First-principles data

SiGe5N8 [Pm] by PET-OMat-S (machine-learned potential) → ΔE_f -0.27 eV/atom